At the r2SCAN+rVV10 level, a surface W atom (bonded to 10 W, and to Cl and Mo of the adsorbate; 0.1 Å above the adsorbate-free surface's top heavy atom; one of 2 alike) beside reacted MoOCl4 (split into Cl2Mo (on W), O (on W) and 2 × Cl (on W)) on bare W(110) surface (coverage 0.88 per nm²) (remark: other products may be lower) shows a shortest bond length W-W of 2.69 Å, a longest bond length W-W of 3.20 Å, a bond length W-Cl (to the adsorbate) of 2.54 Å and a bond length W-Mo (to the adsorbate) of 3.16 Å.